We ran HSE06+D3 on TlYSe₂ (P6₃/mmc) and found that its mean atomic volume is 27.5 Å^3/atom.
When RbNaNiAs₂ (Cmcm) is calculated with DFT-HSE06, the mean atomic volume is 24.5 Å^3/atom.